DFT results

Crystal	Symmetry	Case	Theory	Result
(100)-oriented tetragonal NaLaTiO$_4$ surface	P4/nmm	7.5-Å-thick slab	r2SCAN+D3(BJ)	computed smallest direct gap 3.486 eV
rhombohedral Mg$_2$Sc$_2$Pt$_3$	R$\bar{3}$m	-	r2SCAN	lattice constant a 4.573 Å; lattice constant c 21.48 Å; density 9.269 g/cm³; mean distance to the nearest neighbour 2.704 Å; shortest distance between two atoms 2.676 Å